monoclinic PtPdZn₄ (100) [C2/m], 4.1 Å film; r2SCAN meta-GGA (remark: doubtful); E_vac − EF: 3.6 eV
RbMgBiCl6 [P312], neutral H interstitial, 27-atom cell; DFT-LDA; cell spin magnetic moment: 1 μB; maximum site-projected spin moment: 0.704 μB
IrSiTe [P21/c]; GGA-PBEsol; volume: 19 Å^3/atom
tetragonal FeCo₂Pt₅Ni₂ (110) [P4/mmm], 5.7 Å film; r2SCAN meta-GGA; electronic DOS in a window of about ±0.2 eV centered on the Fermi energy: 0.912 states/eV per atom; degree of spin polarisation around EF: -65.02 %; maximum site-projected spin moment: 3.472 μB